DFT results

hafnium oxide (HfO2) [#29], (F_{O} + Sc_{Hf}) complex, charge -1, spin 1/2, on the O site with 3 Hf at a mean 2.10 Å, about C1 symmetry, nucleus: F with 1 Sc at 2.14 Å and 2 Hf at 2.18 to 2.32 Å, part of the defect, 2.32 Å from the atom with the most spin
functional: DD-PBE0 on HSE06 geometries
remark: this charge is never the stable one; the electron may be partly the host's own
isotropic ¹⁹F hyperfine coupling a: 268 MHz
axial ¹⁹F hyperfine coupling b (A∥ = a + 2b): 33.2 MHz
net spin on the atom (in its Voronoi cell): 0.076 electrons